Calculated properties

The 24 Ga atoms in InGaZnO<sub>4</sub> (amorphous, quench rate = 270 K/ps) (quenched structure 6, no defects) was studied in LAK on r2SCAN geometries (remark: such values missed their lab check; a learned potential made the glass), where its mean size of the quadrupole coupling C_Q of ⁷¹Ga (over all) equals 16.5 MHz, its mean size of the quadrupole coupling C_Q of ⁷¹Ga (over the 18 bonded to 4 O) equals 17.4 MHz and its mean size of the quadrupole coupling C_Q of ⁷¹Ga (over the 5 bonded to 5 O) equals 15.7 MHz.